| formula | symmetry | case | theory | theoretical minimum vertical band gap [eV] |
|---|---|---|---|---|
| ScAgO2 | P63/mmc | - | revTPSS | 2.690 |
| Na2Te | Fm-3m | at 3 GPa | HSE06@PBE | 3.213 |